First-principles data

When SrGeMoO6 (P312) (-0.75% biaxial strain in the (11-20) plane) is calculated with DFT (PBE), the average volume per atom is 13.7 Å³ per atom.

When ScZnInO4 (R3m) (+0.5% biaxial strain in the (0001) plane) is calculated with DFT (PBEsol), the average volume per atom is 12.7 Å³ per atom.